DFT results

tetragonal WCuAgTi in P4mm by PBEsol => E_f 0.12 eV atom⁻¹
tetragonal Y₂AsPO₈ in I4̄m2 by rSCAN => E_f -3.02 eV atom⁻¹
tetragonal Zn₂CdSeTe₂ in I4̄m2 by rSCAN (remark: doubtful: it includes the strain energy of another functional's geometry) => E_f -0.61 eV atom⁻¹
cubic AlRu₂Mo in Fm3̄m by PET-OMAD-S (machine-learned potential) => E_f -0.31 eV atom⁻¹
monoclinic Al₂GaP₂As in Cm by r2SCAN+D3(BJ) (remark: doubtful: it includes the strain energy of another functional's geometry) => E_f -0.61 eV atom⁻¹
trigonal NbTaSi in P3m1 by r²SCAN => E_f -0.05 eV atom⁻¹
Al4N3As in R3m by SCAN (remark: doubtful: it includes the strain energy of another functional's geometry) => E_f -1.11 eV atom⁻¹
rhombohedral SnPbSeTe in R3m by PBEsol => E_f -0.40 eV atom⁻¹